SnF4 (001), reaction Sn* + 4 F* + 2 HI(g) → Sn vacancy + SnF2I2(g) + 2 HF(g) at a top Sn atom (originally bonded to 6 F), 1.65 nm² surface cell by ωB97M-V//r²SCAN+rVV10 (remark: r2SCAN+rVV10 missed its lab check on which materials etch) → overall reaction energy per atom removed 2.89 eV
β-ZrF4(-111), reaction Zr* + 4 F* + 3 C2H6(g) → Zr vacancy + ZrF(C2H5)3(g) + 3 HF(g) at a top Zr atom (originally bonded to 6 F), 1.80 nm² cell by r²SCAN+rVV10 (remark: this method missed its lab check on which materials etch) → overall reaction energy per atom removed 10.34 eV
fluorinated m-ZrO2(-111) with 18.0 F/nm², reaction Zr* + 4 F* + 3 SiBr4(g) → Zr vacancy + ZrFBr3(g) + 3 SiFBr3(g) at a top Zr atom (originally bonded to 6 F; already out on the surface, 6.4 Å from its lattice site), rebuilt surface structure, A_cell = 1.33 nm² by RPBE//r²SCAN+rVV10 (remark: r2SCAN+rVV10 missed its lab check on which materials etch; the surface has many rebuilt forms, and lower ones may exist; the surface is metastable, as it has a lower form) → overall reaction energy per atom removed 0.23 eV
GaF3(01-12) surface at a six-coordinate site, reaction Ga* + 3 F* + 2 Si(CH3)3(OCH3)(g) → Ga vacancy + GaF(OCH3)2(g) + 2 SiF(CH3)3(g) at a top Ga atom (originally bonded to 6 F), 2.01 nm² surface cell by HSE06-D3(BJ)//r²SCAN+rVV10 (remark: r2SCAN+rVV10 missed its lab check on which materials etch) → overall reaction energy per atom removed 3.55 eV
CuCl (110), reaction Cu* + Cl* + CNCH3(g) → Cu vacancy + CuCl(CNCH3)(g) at a top Cu atom (originally bonded to 3 Cl), 1.60 nm² surface cell by HSE06-D3(BJ)//r²SCAN+rVV10 (remark: not checked against measurements; the whole slab distorted, so it may not be the real surface) → overall reaction energy per atom removed 0.61 eV
α-AlF3(01-12) at the hexacoordinated surface site, reaction Al* + 3 F* + N2H4(g) → Al vacancy + AlF3(N2H4)(g) at a top Al atom (originally bonded to 6 F), 1.92 nm² surface cell by r²SCAN+rVV10 (remark: not checked against measurements) → overall reaction energy per atom removed 3.84 eV
SrF2 (111), reaction Sr* + 2 F* + CH3COOH(g) → Sr vacancy + SrF(CH3COO)(g) + HF(g) at a top Sr atom (originally bonded to 7 F), 1.29 nm² surface cell by rev-vdW-DF2//r²SCAN+rVV10 (remark: r2SCAN+rVV10 missed its lab check on which materials etch) → overall reaction energy per atom removed 5.90 eV
CuI (110), reaction Cu* + I* + PMe3(g) → Cu vacancy + CuI(PMe3)(g) at a top Cu atom (originally bonded to 3 I), 1.52 nm² surface cell by rev-vdW-DF2//r²SCAN+rVV10 (remark: not checked against measurements; includes a rearrangement of the surface; the vacancy's form may be peculiar to r2SCAN+rVV10) → overall reaction energy per atom removed 0.97 eV